1. Si(100)-(2×1), with one H on each dimer atom, etch step (*Si)SiF3 + HF(g) + H2O(g) → *SiH + H2O(g) + SiF4(g) (HF breaking the last Si-Si back bond, with H2O as the proton's relay; once the site has reacted with 2 HF), 1.18 nm² cell: transition-state theory on ωB97M-V//r²SCAN+rVV10 with a CCSD(T) cluster correction (remark: r2SCAN+rVV10 missed its lab check on barriers) common logarithm of the elementary-step rate constant in s⁻¹ at 25 °C, referenced to the adsorbed state -17.6, common logarithm of the elementary-step rate constant in s⁻¹ at 250 °C, referenced to the adsorbed state -5.7, common logarithm of the elementary-step rate constant in s⁻¹ at 600 °C, referenced to the adsorbed state 0.5
2. clean Si(001)-(2×1), reaction C2H4(g) → C2H4* (addition to dangling bonds; one C atom bonds to each site) at neighbouring atoms of two dimers in one row (bare Ge and bare Ge), 2.36 nm² surface cell: transition-state theory on HSE06-D3(BJ)//r²SCAN+rVV10 (remark: r2SCAN+rVV10 missed its lab check on barriers; a state with two lone dangling bonds may have a lower, spin-polarized form) log k (base 10, s⁻¹) referenced to the adsorbed state, T = 800 °C 11.0, log k (base 10, s⁻¹) referenced to the adsorbed state, T = 1000 °C 11.2
3. OH-covered a-SiO₂ with 4.1 OH nm⁻², reaction O-SiHCl2* + H2O → O-SiHCl(OH)* + HCl (co-reactant's ligand exchange; following O-H* + SiHCl3 → O-SiHCl2* + HCl; the grafted Si is bonded to one O of the surface), 1.45 nm² surface cell: transition-state theory on rev-vdW-DF2//r²SCAN+rVV10 (remark: r2SCAN+rVV10 missed its lab check on barriers; one patch of a glass that a learned potential made) log k (base 10, s⁻¹) referenced to the adsorbed state, T = 300 °C 6.0, log k (base 10, s⁻¹) referenced to the adsorbed state, T = 400 °C 6.7